First-principles data

a free-standing (010) slab of antipolar orthorhombic (Pbca) ZrO₂ with 6 cation layers (indexed on a 10.1 × 5.3 × 5.1 Å cell, at +3% biaxial strain, bare) was studied in r²SCAN+rVV10 (remark: not checked against measurements; it may have no barrier to the lower form; only metastable), where its polar displacement of the cations relative to the anions in the film's middle (in-plane magnitude) equals 0.063 Å and its polar displacement of the cations relative to the anions in the film's middle (out-of-plane magnitude) equals 0.000 Å.
Within r²SCAN+rVV10, a freestanding Hf₀.₅Zr₀.₅O₂ membrane with (010) faces and 6 cation layers, derived from the monoclinic P21/c polymorph (Hf and Zr in alternate planes, with 2 × (O replaced by NH) on each face per 27 Å² cell) (remark: not checked against measurements) is found to have a polar displacement of the cations relative to the anions in the film's middle (in-plane magnitude) of 0.040 Å and a polar displacement of the cations relative to the anions in the film's middle (out-of-plane magnitude) of 0.004 Å.